compound & symmetry & case & functional & calculated electronic band gap [eV] \\
\hline
La₆SbPSe₄ & C2/m & lattice parameters set to La₆AsPSe₄ values & WC & 0.00 \\
BaLaO & P4/nmm & - & hybrid DFT (HSE06) & 0.00 \\